Computed values

Formula & Symmetry & System & Functional & Result \\
\hline
Ta4AlGe & I422, No. 97 & - & r²SCAN & density of states N(E) averaged over approximately E_F ± 0.2 eV 0.550 states/eV per atom \\
NiAgCu2 & P2/m & -1% biaxial strain in the (100) plane & HSE06 & calculated band gap E_g 0.00 eV \\